Computed values

Compound, Space group, System, Theory, Remark, Result
rhombohedral CuSe2Y, "R-3m, rhombohedral", -, LDA, -, V/N 27.2 Å3/atom
monoclinic ordered Si0.25Ge0.75Cl2, "Pm, monoclinic", -, rVV10, -, ΔE_f -0.94 eV per atom
monoclinic AgAuCu2In4Ni2, "Cm, monoclinic", -, HISS+SOC, -, computed band-gap energy 0.00 eV
Ti2Sn, I4/mmm, +2.4% shear strain between [001] and [100], PBEsol, -, D(E) averaged from about 0.2 eV below to about 0.2 eV above E_F 1.065 states/eV per atom; mean magnitude of the group velocity on the Fermi surface 1.903 10⁵ m/s; strain energy per atom 3.085 meV/atom; shearing stress (τ) 2.315 GPa
trigonal PRbSn, "P3m1, trigonal", -, LAK, -, ΔE_f -0.41 eV per atom
Ca4Au4As3P, Cm, -, PBEsol, -, "shear modulus (VRH average) 34.23 GPa; Hill Young's modulus E_H 87.70 GPa; maximum phonon frequency at Γ (simulation cell) 291.7 1/cm; E_mix (ref. CaAuAs and CaAuP, both P63mc) 2.892 meV/atom; Poisson's ratio (Voigt–Reuss–Hill average) 0.281; polycrystalline longitudinal sound velocity 3.796 km/s"
tetragonal O4Rb2Te, "I4/mmm, tetragonal", -, TASK, doubtful, average electron effective mass 0.91 m0
Ga3NAs2, I-4m2, +0.5% biaxial strain in the (001) plane, LAK, -, computed minimum direct band gap 0.223 eV
cubic Fe4HfPd, "F-43m, cubic", shear strain of +4.5% between the [110] and [001] directions, r2SCAN, -, net magnetic moment μ 1.59 μB/atom
triclinic Ga2MgSe3Te, "P1, triclinic", -, PBEsol, -, ε(0) 10.5
IrSi, Pnma, on the lattice of NiSi, optB88-vdW, -, computed band-gap energy 0.00 eV
rhombohedral Al3BInN5, "R3m, rhombohedral", -, r2SCAN, -, average electron effective mass 0.36 m0